DFT results

alpha-quartz SiO2 [P3121], (0001) surface, 9.1 Å film
functional: rigid-ion Morse (force field)
surface energy γ: 2.58 J m-2
experiment: SiO2 (quartz, P3121): mean surface energy = 0.78 J/m² (powder)

Sn2Si4C5Ge [Cm]
functional: PBE+D3(BJ)
remark: doubtful: it includes the strain energy of another functional's geometry
formation energy from the elements: 0.27 eV per atom

ordered NiSe0.5S0.5 [P-6m2]
functional: BLYP
electronic density of states near the Fermi level (within about 0.2 eV): 0.656 states/eV per atom
Fermi-surface average of vF: 3.593 10⁵ m/s

Ir2P, slab model of the (111) surface, about 10 Å thick, with Ru for the outermost Ir
functional: PBE
electronic density of states near the Fermi level (within about 0.2 eV): 0.800 states/eV per atom

cubic ZnS
functional: Stillinger-Weber (force field)
polycrystalline longitudinal elastic wave velocity vl: 5.135 km/s
vt (polycrystal): 2.308 km/s
Debye temperature from elastic wave velocities: 286.8 K
experiment: longitudinal speed of sound = 5.38 km/s (sphalerite), transverse speed of sound = 2.56 km/s (sphalerite), Debye temperature = 315 K (cubic, 300 K)

AlVC2 [P63mc], (10-10) surface, 14.2 Å film
functional: PBEsol
conduction band minimum below the vacuum level: 5.15 eV

Lu2Co3Ru3B4 [Cmmm]
functional: r2SCAN
remark: doubtful: the cell and its end members may not have kept one structure
enthalpy of mixing ΔH_mix from the P6/mmm end members LuCo3B2 and LuRu3B2: 29.01 meV per atom

Nb4CNS2 [P-3m1]
functional: MACE-MPA-0 (machine-learned potential)
bulk modulus B: 167 GPa

PtAu5 [C2/m]
functional: PBE
unit-cell edge length a: 14.94 angstrom
b lattice parameter: 2.972 angstrom
c lattice constant: 4.990 angstrom
theoretical density: 18.66 g cm⁻³
⟨dNN⟩: 2.887 angstrom
β (conventional cell): 108.7 degrees

HfSnS4 [P3m1], neutral point defect V_S (site 3 of 4), 24-atom cell
functional: r2SCAN
remark: doubtful: the moment doesn't fit the electron count, so bands are partly filled on this k-mesh
cell spin magnetic moment: 1.388 μ_B
max. atomic spin moment ms: 0.202 μ_B

CsKBrI [Pmm2], neutral K vacancy, under +1% of biaxial strain in the (100) plane (on the ordered crystal's own axes), 32-atom cell
functional: PBEsol
max. atomic spin moment ms: 0.073 μ_B

ordered Hg0.4Zn0.6S [R3m], (11-20) surface plane, 7.8 Å film
functional: HSEsol
computed minimum direct band gap: 2.404 eV